Calculated properties

According to a mean-field microkinetic model on optB88-vdW//rev-vdW-DF2 (worse than guessing on published processes), thermal AB-cycle ALD of Ni2Al3 (A = Ni(CH2CHCH2)2, B = Al(CH3)3) on Al-terminated Ni2Al3(10-11) (doses: 10 Pa for 2 s then 100 Pa for 10 s, with 5 s purges) (remark: this model missed its lab check; growth from the precursor alone may be false; the precursor already loosens a ligand as it lands; the model has no sink for the precursor's carbon, so any that stays limits growth; saturation is unsure, as dense layers rebuild the surface; the cycles deposit an excess of the co-reactant's metal, with solid C favoured; the co-reactant alone keeps depositing its own metal) has a net Al GPC at 400 °C of 2.7 atoms/nm² and a net Ni GPC at 400 °C of 0.00 atoms/nm².
At the harmonic transition-state theory on RPBE//rev-vdW-DF2 level, the reaction Mo((CH3)3CN)2* → Mo((CH3)3CN)* + (CH3)3CN* on Si-terminated Mo5Si3(110) (remark: no saddle, as the path falls straight to the products) shows a log10 of the forward rate constant in s⁻¹ at 200 °C of 11.9, a log10 of the forward rate constant in s⁻¹ at 300 °C of 11.9, a log10 of the forward rate constant in s⁻¹ at 400 °C of 11.9 and a log10 k_b (s⁻¹ per site, unit coverages) at 300 °C of 9.5.
According to r2SCAN+rVV10, the band of the Ru-C stretch of CH bonded to two C and Ru (mixed with the skeletal bend at CH bonded to two C and Ru; the lower in wavenumber of 2 such; one mode per cell) at the reacting site after the step Ru(chd)(CO)3 → Ru(chd)(CO)2* + CO (chd = 1,3-cyclohexadiene) on hydroxyl-terminated α-Al2O3(0001) (15.3 μ-OH/nm²) (computational cell 1.4 nm² in area) (remark: not checked against measurements; the product may have lower forms) has a per-cell infrared absorption intensity for light polarized normal to the surface of 0.1 km/mol.
At the one-shot HSE06 on r2SCAN+rVV10 orbitals and geometries level, a substrate-free ZrO2 film 6 cation layers thick, cut parallel to the (-111) plane of the monoclinic P21/c crystal (2 H2O adsorbed on each face and 2 La for Zr with 1 V_O, all per 44 Å² cell, dopants mid-slab) (remark: not checked against measurements; sensitive to the arrangement of H; the k-mesh can miss a band edge) shows an ionization potential (IP) at the face with the higher vacuum level of 7.46 eV, an E_vac − E_VBM at the surface with the lower E_vac of 7.15 eV, an electron affinity χ on the side with the higher vacuum level of 2.53 eV, a lower-vacuum-level-side electron affinity of 2.22 eV and a calculated E_gap (counting any surface states) of 4.93 eV.
At the HSE level, interstitial tantalum in cristobalite-like germanium diselenide (I-42d, #122) (remark: a lower state may be missing; spin-orbit coupling matters here, and is left out; less sure for a partly filled d or f shell; the host's gap may be too narrow; this method missed its lab check) shows a (2-/0) thermodynamic transition level above the valence band edge of 1.70 eV and a (2-/0) thermodynamic transition level below the conduction band edge of 0.74 eV.
At the HSE06 on r2SCAN geometries level, Al-site Si at a full basal ⟨a⟩ screw dislocation in AlN (aluminum nitride) (P63mc, #186) (Burgers vector 1/3⟨11-20⟩, line along ⟨11-20⟩, core structure: shuffle set, in the middle of a six-membered ring, one defect per 12.4 Å of line) (remark: not checked against measurements) shows a stable q (core site, E_F − E_V = E_g/2) of 1 e, a most stable charge state in the bulk with the Fermi level at mid-gap of 1 e and a Fermi level above the bulk VBM at which the defect at the core changes between charge states +1 and -1 of 4.03 eV.
According to HSE, substitutional silver on the gallium site in GaAs (gallium arsenide) (remark: this charge state isn't settled) has a minimum Ag–As interatomic distance in charge state +1 of 2.50 Å and a distance of the Ag atom from the lattice site, charge +1 of 0.01 Å.
According to HSE06 on r2SCAN geometries, a hydroxyl's H at interstitial H (charge +1) in amorphous indium gallium oxide with an atomic In:Ga ratio of 2:1 (remark: such values missed their lab check, which had only other elements; a learned potential made the glass; some sites include a lasting rearrangement of the glass) has a mean magnitude of the ²H quadrupolar coupling constant C_Q over 33 sites of 0.226 MHz, a minimum magnitude of the ²H quadrupolar coupling constant C_Q over 33 sites of 0.142 MHz, a largest absolute ²H quadrupole coupling constant C_Q among 33 sites of 0.291 MHz, a standard deviation (1σ) of the magnitude of the ²H quadrupolar coupling constant C_Q over 33 sites of 0.045 MHz, a ⟨abs(C_Q)⟩ of ²H over 7 sites whose O is bonded to 2 In of 0.267 MHz and a ²H C_Q magnitude (mean of the 4 sites on O bonded to 2 In and 1 Ga) of 0.255 MHz.
According to rev-vdW-DF2, N atom adsorbed on Mo(321) at a NH precoverage of 12.6 nm⁻² (slab area 1.11 × 10⁻¹⁴ cm² per cell) has a d(N_ads–Mo_surf), shortest of 2.02 Å.
According to r2SCAN on r2SCAN+rVV10 geometries, an N atom (in C8H24N4Ta; bonded to 2 C and Ta, and to Hf of the surface) of the adsorbed product of the step O-H* + Ta(NMe2)5 → O-Ta(NMe2)4* + HNMe2 on surface-hydroxylated m-HfO2(-111) (2.3 OH_t and 2.3 OH_br per nm²) (0.76 nm⁻² coverage) (remark: the product may have lower forms) has a ground-state partial charge on N from Bader analysis of -1.28 e, a Bader charge on N in the core-hole state, including the charge of the hole of -1.20 e and an adsorbate's uptake of Bader electrons in response to core ionisation (overstates the charge transfer) of 0.20.
According to HSE06 on r2SCAN geometries, an O atom (bonded to 1 In and 2 Zn at 1.95 to 2.12 Å) in amorphous In-Zn oxide (In:Zn = 1:3) (defect-free, quenched sample 7) (remark: such values missed their lab check; a learned potential made the glass; the sign means little, as η is near 1) has a ¹⁷O quadrupole coupling constant (C_Q) of 2.31 MHz.
At the r²SCAN level, an interstitial O atom near the interface of a HfO2 layer on Si(001) (0.9 Å into the Si from interface 2, the lower (001) face of Si against HfO2, bonded to 2 Si at charge 0, bonded to 2 Si at charge -2, Fermi level at the VBM of Si, against O2 molecules) (remark: one site in one model; not checked against measurements) shows a ΔH_f (q = 0) of -3.59 eV.
According to PBEsol on HSE06 geometries, F on O's site next to La on Zr's site in HfZrO4 (Pc) (polar orthorhombic phase, Hf and Zr in alternate (001) planes, charge +1, spin 1/2, on the O site with 2 Hf and 1 Zr at a mean 2.11 Å, about C1 symmetry, nucleus: Hf with 7 O at 2.01 to 2.33 Å, 2.09 Å from the atom with the most spin) (remark: a lower, rearranged state exists) has a Voronoi spin population of the atom of -0.007 electrons.
According to r2SCAN+rVV10//rev-vdW-DF2, the reaction SiH3Cl* → SiH3* + Cl* on Si-terminated NbSi2(10-12) precovered with 7.8 CH3 per nm² (slab area 1.53 × 10⁻¹⁴ cm² per cell) (remark: not checked against measurements; the surface itself rearranges; the layer rearranges into a higher form than its reference, and a lower one may exist; may include a further rebuilding of the surface) has a reaction energy relative to isolated adsorbed species, without coadsorbate interactions of -0.36 eV.
At the G0W0@ωB97X-D3(BJ)//ωB97X-D3(BJ) level, gaseous B(vinyl)2 (name: divinylboron) (remark: not checked against measurements) shows an ionisation energy of occupied level 13, counted from the highest, degenerate levels grouped of 20.0 eV and an ionisation energy of occupied level 14, counted from the highest, degenerate levels grouped of 24.2 eV.
At the r²SCAN level, an As dangling bond (backed by one As, one Ga and one In) near the interface of Al2O3 on As-terminated In0.5Ga0.5As(001) (1.4 Å into the In0.5Ga0.5As from interface 2, the lower As-terminated (001) face of In0.5Ga0.5As against Al2O3, total charge 0, reaction: As-H + H′2 → As-H′ + HH′) (remark: one path at one site in one model; an end point may not be fully relaxed; the path dips below its start; not checked against measurements) shows a ΔE_IS relative to a lone neutral passivated DB and H2 gas of 0.15 eV.